r2SCAN+U gives Li4NiRhO6 (C2) a saturation magnetic polarisation Js of 0.12 T and a spin polarization of the density of states at the Fermi level of -100 %.

r2SCAN+U gives NiMn2O6 (P-31m) a saturation magnetic polarisation Js of 0.27 T and a spin polarization of the density of states at the Fermi level of 100 %.

DFT (r2SCAN) gives W2Co3Pt4 (C2/m) a saturation magnetic polarisation Js of 0.021 T and a spin polarization of the density of states at the Fermi level of -48 %.

r2SCAN+rVV10 gives Cs2Ce2US6 (C2/m) a saturation magnetic polarisation Js of 0.13 T.

DFT (r2SCAN) gives CsAmW2O8 (C2/c) a saturation magnetic polarisation Js of 0.41 T.

DFT (r2SCAN) predicts that Fe3IrP8 (P2/m) has a saturation magnetic polarisation Js of 0.068 T and a spin polarization of the density of states at the Fermi level of 52 %.

DFT (r2SCAN) predicts that La2YMg5 (I4/mmm) has a saturation magnetic polarisation Js of 0.020 T and a spin polarization of the density of states at the Fermi level of -1 %.

r2SCAN+rVV10 predicts that NiMnTe4 (P2/m) has a saturation magnetic polarisation Js of 0.27 T and a spin polarization of the density of states at the Fermi level of 47 %.

r2SCAN+U predicts that Sr3Ca5Mn8O23 (Pm) has a saturation magnetic polarisation Js of 0.36 T and a spin polarization of the density of states at the Fermi level of 56 %.

DFT (r2SCAN) predicts that Fe4Co8Al3Si (R-3m) has a saturation magnetic polarisation Js of 1.36 T and a spin polarization of the density of states at the Fermi level of 100 %.

r2SCAN+U gives Li6CrBr8 (I4/mmm) a saturation magnetic polarisation Js of 0.14 T.

r2SCAN+U predicts that CsPuSnCl6 (P312) has a saturation magnetic polarisation Js of 0.17 T.

DFT (r2SCAN) predicts that Cu2(SeO3)2·H2O (P2_1/c) has a saturation magnetic polarisation Js of 0.076 T.

r2SCAN+rVV10 gives Pu3ICl7 (P3m1) a saturation magnetic polarisation Js of 0.48 T and a spin polarization of the density of states at the Fermi level of 100 %.

DFT (r2SCAN) gives W3Cr13 (Amm2) a saturation magnetic polarisation Js of 0.004 T and a spin polarization of the density of states at the Fermi level of -1 %.

DFT (r2SCAN) predicts that Fr2RbGdF6 (Fm-3m) has a saturation magnetic polarisation Js of 0.35 T.

DFT (r2SCAN) gives La2Y3Ir2 (C2/m) a saturation magnetic polarisation Js of 0.019 T and a spin polarization of the density of states at the Fermi level of 10 %.

DFT (r2SCAN) predicts that Ba8In3Ga2 (Cmmm) has a saturation magnetic polarisation Js of 0.045 T and a spin polarization of the density of states at the Fermi level of -20 %.

r2SCAN+rVV10 predicts that Tl3U3ZrS8 (R-3m) has a saturation magnetic polarisation Js of 0.26 T and a spin polarization of the density of states at the Fermi level of 92 %.

DFT (r2SCAN) gives V4Mn5Ru (P4/mmm) a saturation magnetic polarisation Js of 0.36 T and a spin polarization of the density of states at the Fermi level of 3 %.

DFT (r2SCAN) predicts that Y5Ir4Pd (P4/mmm) has a saturation magnetic polarisation Js of 0.013 T and a spin polarization of the density of states at the Fermi level of 13 %.

DFT (r2SCAN) gives Eu3YV4O16 (C222) a saturation magnetic polarisation Js of 0.64 T.

DFT (r2SCAN) predicts that Sc5NiIn4 (P4/mmm) has a saturation magnetic polarisation Js of 0.026 T and a spin polarization of the density of states at the Fermi level of 11 %.

r2SCAN+U predicts that AuNp(PO4)2 (P-1) has a saturation magnetic polarisation Js of 0.11 T.

r2SCAN+rVV10 gives Rb2U2Se5 (Cmce) a saturation magnetic polarisation Js of 0.18 T.

DFT (r2SCAN) gives CoRhPt2 (Cmmm) a saturation magnetic polarisation Js of 0.67 T and a spin polarization of the density of states at the Fermi level of -20 %.

DFT (r2SCAN) predicts that Ba10Al3Ge7 (P6_3/mcm) has a saturation magnetic polarisation Js of 0.013 T and a spin polarization of the density of states at the Fermi level of 40 %.

r2SCAN+U+rVV10 predicts that BaSr2MnCl8 (P2/m) has a saturation magnetic polarisation Js of 0.16 T.

r2SCAN+rVV10 gives Rb4VSe4 (P4_2/nmc) a saturation magnetic polarisation Js of 0.036 T.

DFT (r2SCAN) predicts that Ba2ZnAl2 (Immm) has a saturation magnetic polarisation Js of 0.052 T and a spin polarization of the density of states at the Fermi level of 5 %.

DFT (r2SCAN) gives Li4PdCrO6 (C2) a saturation magnetic polarisation Js of 0.22 T.

DFT (r2SCAN) predicts that V3MnGa2C2 (P3m1) has a saturation magnetic polarisation Js of 0.35 T and a spin polarization of the density of states at the Fermi level of -24 %.